Compound  Symmetry  Theory  Electronic permittivity  Refractive index  Birefringence  Reflectance below the gap  Electronic polarisability [Å³ per formula unit]
Li$_{2}$P$_{2}$S$_{6}$  #12  DFT-HSE06  4.42  2.10  0.290  0.126  27.0